Calculated properties

At the r2SCAN ΔSCF on r2SCAN+rVV10 geometries level, a Si atom (in SiH3; bonded to 3 H, and to O of the surface) of reacted SiH3Cl (split into SiH3 (on O) and Cl (on Hf)) on amorphous HfO2 with 6.7 OH per nm² (coverage 0.84 per nm²) (remark: its lab check passed, but had no case like this; one small patch, and a learned potential made the glass; other products may be lower) shows a core-level Si 2p3/2 binding energy (from the vacuum level of the adsorbate-free surface, calibrated to one measured line) of 105.84 eV.

At the PBEsol ΔSCF on r2SCAN+rVV10 geometries level, a surface Si atom (bonded to 4 N; 0.3 Å below the adsorbate-free surface's top heavy atom) beside reacted MoF6 (split into F3Mo (on N) and 3 × F (on Si)) on bare β-Si₃N₄ (0001) surface (coverage 0.67 per nm²) (remark: its lab check passed, but had no case like this; the surface is metastable, as it has a lower form; other products may be lower) shows a core-level Si 2p3/2 binding energy (from the vacuum level of the adsorbate-free surface, calibrated to one measured line) of 107.29 eV and a core-level Si 2p3/2 binding-energy shift (relative to the substrate's own line) of 0.57 eV.

At the r2SCAN ΔSCF on r2SCAN+rVV10 geometries level, a Si atom (bonded to 2 F, and to O of the surface) of intact adsorbed SiF2 on α-cristobalite SiO₂(101) surface with 2.4 OSi(CH3)3 and 2.4 OH groups per nm² (coverage 0.61 per nm²) (remark: its lab check passed, but had no case like this; one of several forms of this termination; at best metastable, as a reacted form is lower) shows a core-level Si 2p3/2 binding energy (from the vacuum level of the adsorbate-free surface, calibrated to one measured line) of 107.48 eV, a core-level Si 2p3/2 binding-energy shift (relative to the substrate's own line) of -0.37 eV, an initial-state part of the Si 2p3/2 shift (relative to the substrate's own line) of -0.64 eV and a final-state (screening) part of the Si 2p3/2 shift (relative to the substrate's own line) of 0.27 eV.

According to r2SCAN ΔSCF on r2SCAN+rVV10 geometries, a surface Si atom (bonded to 2 Cl, and to 2 F of the adsorbate; 2.4 Å above the adsorbate-free surface's top heavy atom) beside reacted ClF3 (split into Cl (on Si), 2 × F (on Si) and Cl2FSi (with Cl2Si from the slab, with no bond to the surface)) on Si(111) surface with each outermost Si atom capped by one Cl atom (coverage 0.87 per nm²) (remark: other products may be lower) has a core-level Si 2p3/2 binding energy (from the vacuum level of the adsorbate-free surface, calibrated to one measured line) of 109.83 eV, a core-level Si 2p3/2 binding-energy shift (relative to the substrate's own line) of 4.76 eV, an initial-state part of the Si 2p3/2 shift (relative to the substrate's own line) of 2.23 eV and a final-state (screening) part of the Si 2p3/2 shift (relative to the substrate's own line) of 2.53 eV.

According to PBEsol ΔSCF on r2SCAN+rVV10 geometries, a surface Si atom (bonded to Si and 4 Ti, and to W of the adsorbate; level with the adsorbate-free surface's top heavy atom) beside intact adsorbed W(NtBu)2(NMe2)2 on bare, unpassivated (001) surface of the C54 polymorph of TiSi₂ (coverage 0.64 per nm²) (remark: its lab check passed, but had no case like this; the thin slab distorts; the surface is metastable, as it has a lower form; partly dissociated, with a bond stretched by over 18%; a bond of the surface opens) has a core-level Si 2p3/2 binding energy (from the Fermi level, calibrated to one measured line) of 99.20 eV and a core-level Si 2p3/2 binding-energy shift (relative to the substrate's own line) of 0.04 eV.

According to RPBE ΔSCF on r2SCAN+rVV10 geometries, a Si atom (bonded to 4 O) of intact adsorbed Si(OEt)4 on clean NiSi(010) slab (Miller indices referred to the Pnma cell with b shortest) (coverage 0.44 per nm²) (remark: its lab check passed, but had no case like this; the thin slab distorts; the surface is metastable, as it has a lower form) has a core-level Si 2p3/2 binding energy (from the Fermi level, calibrated to one measured line) of 103.71 eV and a core-level Si 2p3/2 binding-energy shift (relative to the substrate's own line) of 4.04 eV.

At the HSE06 ΔSCF on r2SCAN+rVV10 geometries level, a Si atom (in Cl5Si2; bonded to 2 Cl and Si, and to Si of the surface) of the adsorbed product of the step Si-H* + Si2Cl6 → Si-Si(SiCl3)Cl2* + HCl (SiCl3 = trichlorosilyl) on Si₀.₅Ge₀.₅(100)-(2×1):H with one H per dimer atom (coverage 0.82 per nm²) (remark: its lab check passed, but had no case like this; one random arrangement of the alloy; the product may have lower forms) shows a core-level Si 2p3/2 binding energy (from the vacuum level of the adsorbate-free surface, calibrated to one measured line) of 106.35 eV and a core-level Si 2p3/2 binding-energy shift (relative to the substrate's own line) of 2.35 eV.

According to PBEsol ΔSCF on r2SCAN+rVV10 geometries, a surface Si atom (bonded to 3 C, and to N of the adsorbate; level with the adsorbate-free surface's top heavy atom; one of 3 alike) beside intact adsorbed Hf(NMe2)4 on clean 4H-SiC (112̄0) (coverage 0.93 per nm²) (remark: its lab check passed, but had no case like this; partly dissociated, with a bond stretched by over 18%) has a core-level Si 2p3/2 binding energy (from the vacuum level of the adsorbate-free surface, calibrated to one measured line) of 105.68 eV and a core-level Si 2p3/2 binding-energy shift (relative to the substrate's own line) of 0.11 eV.

According to RPBE ΔSCF on r2SCAN+rVV10 geometries, a surface Si atom (bonded to 3 Co and 3 Si, and to B of the adsorbate; level with the adsorbate-free surface's top heavy atom) beside intact adsorbed BH3 on Si-terminated bare CoSi₂(111) surface (outermost trilayer Si-Co-Si) (coverage 0.91 per nm²) (remark: its lab check passed, but had no case like this) has a core-level Si 2p3/2 binding energy (from the Fermi level, calibrated to one measured line) of 98.69 eV and a core-level Si 2p3/2 binding-energy shift (relative to the substrate's own line) of -0.81 eV.